InSe(0001) (P6_3/mmc) covered by BeF2(10-10) (P3_121)
functional: r2SCAN+rVV10 with HSE06 band edges
Ev(BeF2) - Ev(InSe): -6.21 eV
Ec(BeF2) - Ec(InSe): 3.73 eV

RhSi on top of 3C-SiC(001)
functional: r2SCAN with HSE06 band edges
remark: this method failed its lab check
n-type Schottky barrier height: 0.41 eV
p-type Schottky barrier height: 1.82 eV

CuGaS2(110) (I-42d) covered by CuCl(110) (F-43m)
functional: r2SCAN+rVV10 with HSE06 band edges
remark: this method missed its lab check
Ev(CuCl) - Ev(CuGaS2): 0.01 eV
Ec(CuCl) - Ec(CuGaS2): 0.19 eV

SrNbO3(010) (Pnma) on top of PbTiO3(100) (P4mm)
functional: r2SCAN+rVV10
minimum atom–atom distance between film and substrate: 2.01 Å
potential step due to the interface dipole: -1.08 eV

TiAl3 on top of CdSe(0001)
functional: r2SCAN
energy per unit interface area: 0.62 J/m2

YNi2(110) (Fd-3m)/Sc2O3(110) (Ia-3) interface
functional: r2SCAN+rVV10 with HSE06 band edges
remark: this method failed a lab check: a barrier's change between two metals on one substrate
n-type Schottky barrier height: 1.30 eV
p-type Schottky barrier height: 4.38 eV

Pd(001) on BeAl2O4(101) (olivine structure)
functional: r2SCAN+rVV10
remark: this method failed a lab check: a work of adhesion's change between two substrates
work of separation W_sep: 1.49 J/m2
interfacial work of adhesion (bounded above by 2γ of the metal): 1.49 J/m2
contact angle θ: 107 degrees

a-La0.9B0.1O1.5/GaN interface
functional: r2SCAN with hybrid band edges
remark: a learned potential made the glass; this method failed a lab check: barrier for electrons
electron injection barrier: 1.573 eV

I-42d ZnCN2(110) on Pnma YCuS2(100)
functional: r2SCAN+rVV10 with HSE06 band edges
Ev(ZnCN2) - Ev(YCuS2): -1.14 eV
Ec(ZnCN2) - Ec(YCuS2): 1.13 eV

NbCr2 on top of InAlP2(110)
functional: r2SCAN
energy per unit interface area: 0.33 J/m2

P4mm PbTiO3(100) on I41/a BaWO4(001)
functional: r2SCAN+rVV10 with HSE06 band edges
Ev(PbTiO3) - Ev(BaWO4): 2.43 eV
Ec(PbTiO3) - Ec(BaWO4): -0.93 eV

SiO2(amorphous)/HfO2(largely crystalline) with a layer of 75% Ca–25% W mixed oxide
functional: r2SCAN
remark: a learned potential made the glass
shift in threshold voltage: -0.670 V
increase in total thickness (Δd): 2.615 Å
formation energy per cation from the crystalline oxide: -0.576 eV

PdCu3(111) (Pm-3m) on top of Cr2AlC(0001) (P6_3/mmc)
functional: r2SCAN+rVV10
work of separation W_sep: 4.14 J/m2
minimum atom–atom distance between film and substrate: 2.39 Å
work function difference (PdCu3 minus Cr2AlC): 0.24 eV

P42/mnm RuO2(100) on P4/nmm WO3(001)
functional: r2SCAN+rVV10 with HSE06 band edges
remark: this method failed a lab check: a barrier's change between two metals on one substrate
n-type Schottky barrier height: -0.21 eV
p-type Schottky barrier height: 1.88 eV

CuAlTe2(110) (I-42d) covered by AgGaTe2(110) (I-42d)
functional: r2SCAN+rVV10
remark: not checked against measurements
Ev(AgGaTe2) - Ev(CuAlTe2): -0.09 eV
Ec(AgGaTe2) - Ec(CuAlTe2): -1.04 eV

crystalline Mo3Zr on a-HfO2, with 7 interfacial O atoms per nm²
functional: r2SCAN with HSE06 band edges
remark: a learned potential made the glass; doubtful
p-type Schottky barrier height: 3.832 eV

Pd2B(101) (Pnnm) on top of Pd5B2(100) (C2/c)
functional: r2SCAN+rVV10
work of separation W_sep: 3.88 J/m2
minimum atom–atom distance between film and substrate: 2.24 Å

MgTe(10-10) (P6_3mc) on top of GeSe(100) (Pnma)
functional: r2SCAN+rVV10
work of separation W_sep: 0.38 J/m2
minimum atom–atom distance between film and substrate: 2.84 Å
potential step due to the interface dipole: 0.52 eV

TaRu(101) (P4/mmm) on top of RbSmSe2(10-14) (R-3m)
functional: r2SCAN+rVV10
remark: this method failed a lab check: work of separation
work of separation W_sep: 1.16 J/m2

Pnma Tl2BeF4(001) on P31c Si3N4(10-10)
functional: r2SCAN+rVV10
work of separation W_sep: 1.66 J/m2
minimum atom–atom distance between film and substrate: 1.65 Å
potential step due to the interface dipole: -1.52 eV

P-4m2 AlGaAs2(001) [zincblende (100)] on I-42d ZnSnP2(100), fit 2
functional: r2SCAN+rVV10 with HSE06 band edges
remark: not checked against measurements
Ev(AlGaAs2) - Ev(ZnSnP2): 0.09 eV
Ec(AlGaAs2) - Ec(ZnSnP2): 0.12 eV

TaP(103) (I4_1md) on top of La2SiO5(10-1) (P2_1/c)
functional: r2SCAN+rVV10
remark: this method failed a lab check: work of separation
work of separation W_sep: 0.93 J/m2

InP(111)B (F-43m) on top of CdAs2(100) (I4_122)
functional: r2SCAN+rVV10
work of separation W_sep: 1.07 J/m2
minimum atom–atom distance between film and substrate: 2.38 Å
potential step due to the interface dipole: 0.60 eV

tin replacing silicon at the interface between NiSi(010) and Si(001), 1.69×10¹⁴ cm⁻²
functional: HSE06
remark: an idealized interface; the same calculation in r2SCAN failed its lab check
energy change on moving the impurity from the main interface site to a substitutional site in the silicon interior: 0.45 eV
solute energy relative to the main interface site (Si site, third atomic layer on the Si side): 0.34 eV
energy of the substitutional solute in the first atomic layer on the Si side, relative to the primary interface site: 0.00 eV
substitutional impurity energy on the silicon site in the bulk region of NiSi, referenced to the principal interface site: 0.81 eV

Si0.5Ge0.5 on Ge(001) with a substitutional Pb impurity (Ge or Si site) at the interface, 1.55×10¹⁴ cm⁻²
functional: r2SCAN
remark: the alloy is an ordered stand-in
impurity energy at the interface relative to the Ge interior: -0.02 eV
E_seg (relative to bulk Si0.5Ge0.5): -0.06 eV
impurity energy in bulk Si0.5Ge0.5 relative to bulk germanium: 0.04 eV
band offset shift (Si0.5Ge0.5 − Ge): 0.00 eV

ZrGa2 on top of 4H-SiC(0001)
functional: r2SCAN with HSE06 band edges
remark: this method failed its lab check
n-type Schottky barrier height: 1.11 eV
p-type Schottky barrier height: 2.03 eV

Tb(0001) (P6_3/mmc) on top of ZrO2(111) (Fm-3m)
functional: r2SCAN+rVV10
remark: this method failed a lab check: work of separation
work of separation W_sep: 2.07 J/m2

Y3Si5 on BAs(001)
functional: r2SCAN with HSE06 band edges
remark: this method failed a lab check: a barrier's change between two contacts on one III–V crystal; this method failed a lab check: a barrier's change between two nitrides or other such compounds on Si or Ge
n-type Schottky barrier height: 1.30 eV
p-type Schottky barrier height: 0.46 eV

Al(111) (Fm-3m) on top of CoGe(100) (C2/m)
functional: r2SCAN+rVV10
work of separation W_sep: 2.73 J/m2
minimum atom–atom distance between film and substrate: 2.43 Å
work function difference (Al minus CoGe): -0.67 eV

Hf2Te(100) (C2/m)/Y2Ti2O7(110) (Fd-3m) interface
functional: r2SCAN+rVV10 with HSE06 band edges
remark: this method failed a lab check: a barrier's change between two metals on one substrate
n-type Schottky barrier height: 0.52 eV
p-type Schottky barrier height: 3.98 eV

Rh(111)/C(111) (diamond type) stack
functional: r2SCAN+rVV10 with HSE06 band edges
n-type Schottky barrier height: 4.00 eV

InGaP2(112) (P-4m2) [zincblende (110)] covered by CuInS2(110) (I-42d), coincidence cell 2
functional: r2SCAN+rVV10
remark: not checked against measurements
Ev(CuInS2) - Ev(InGaP2): 0.29 eV
Ec(CuInS2) - Ec(InGaP2): -0.74 eV